{"compound": "Co2Ni2AsP", "space_group": "Imma", "method": "vdW-DF2", "remark": "doubtful: the average over energy may be far from the value at the Fermi level itself, and can even change the other way", "near-Fermi-level density of states (DOS, window half-width ≈ 0.4 eV) [states/eV per atom]": 0.615}
{"compound": "tetragonal Sr₅TeSe₄", "space_group": "I4/mmm", "system": "at 1 GPa", "method": "optB88-vdW", "volume per atom [Å^3/atom]": 31.6}
{"compound": "monoclinic InSbS₃", "space_group": "C2/m", "method": "r2SCAN+D3(BJ)", "electron effective mass m* [m_e]": 0.46}
{"compound": "tetragonal Hf₂Ru", "space_group": "P4/mmm", "method": "MACE-MPA-0 (machine-learned potential)", "formation energy from the elements [eV/atom]": -0.51}
{"compound": "monoclinic N₂S₃O₂", "space_group": "C2/c", "system": "at 4 GPa", "method": "DFT-LDA", "calculated Eg^dir [eV]": 1.170}
{"compound": "tetragonal AgAl₃Sb₂Te₂", "space_group": "P4̄m2", "method": "DFT (PBEsol)", "Debye characteristic temperature from elastic data [K]": 227.6}
{"compound": "tetragonal Ca₃Ag₂Si", "space_group": "P4/mmm", "method": "r2SCAN meta-GGA", "ρ × λ parallel to the c axis [10⁻¹⁶ Ω m²]": 30.15}
{"compound": "rhombohedral InS", "space_group": "R3m", "system": "-3.6% biaxial strain in the (0001) plane", "method": "HSEsol", "calculated Eg^dir [eV]": 2.264, "measured": "unstrained InS (β, orthorhombic): smallest direct gap 2.58 eV"}